- (001)-oriented Y3ScIn12 surface in P4/mmm, #123, terminated by 2 In over ScIn and, on the other side, terminated by YIn over 2 In, YIn, 2 In and YIn: DFT-r2SCAN mean surface energy 0.82 J/m², mean tensile surface stress averaged over directions 1.7 N/m
- ScSbTe3 in Pnma, #62, point defect Vac(Te), 4c site (0.29, 0.25, 0.21): r2SCAN+rVV10 with HSE06 band edges (remark: further charges may be stable) unpaired electrons (charge +2) 0.00, unpaired electrons (charge 0) 0.00, unpaired electrons (charge -1) 1, unpaired electrons (charge -2) 0.00
- TaOI2 in C2/m, #12, point defect Cl(O): r2SCAN+rVV10 with HSE06 band edges unpaired electrons (charge +1) 0.00, unpaired electrons (charge 0) 1
- (011)-oriented K3NbS4 surface in Pnma, #62, terminated by S over KS: r2SCAN+rVV10 outer atoms move out from slab middle (S) -0.14 Å
- (100)-oriented chromium antimony triselenide surface in Pnma, #62, terminated by Sb over Se, Se, Cr and 2 Se, from the bulk band edges: DFT-HSE06 electron affinity 2.87 eV
- Rb2Cu2TiS4 in P42/mcm, #132, point defect Nb(Ti): r2SCAN with HSE06 band edges (remark: further charges may be stable) unpaired electrons (charge +1) 0.00, unpaired electrons (charge 0) 1
- monoclinic gallia, point defect Fe(Ga): DFT-HSE06 (remark: shallow levels aren't counted) highest stable charge 1 e, lowest stable charge -1 e
- In3TeBr7 in Cm, #8: r2SCAN+rVV10 energy above hull 25 meV/atom, cohesive energy 2.79 eV/atom, density 4.97 g/cm³, formation energy with spin-orbit coupling -0.892 eV/atom
- AgCuInGaTe4 in I-4, #82, vanadium atom occupying a Cu lattice site: r2SCAN+rVV10 with HSE06 band edges unpaired electrons (charge +2) 2, unpaired electrons (charge +1) 3, unpaired electrons (charge 0) 4
- anorpiment (diarsenic trisulfide), point defect Vac(As), 2i site at (0.06, 0.14, 0.33), under the growth conditions most favorable for the defect: r2SCAN+rVV10 with HSE06 band edges formation energy with Fermi level in mid gap 0.97 eV
- delafossite CuRhO2 in R-3m, #166, point defect Co(Rh): DFT-HSE06 transition level above valence band (0/-1) 0.84 eV, transition level below conduction band (0/-1) 1.41 eV
- (001)-oriented Y3WO7 surface in C2221, #20, terminated by 2 O over YW, from the bulk band edges: r2SCAN+U electron affinity 3.08 eV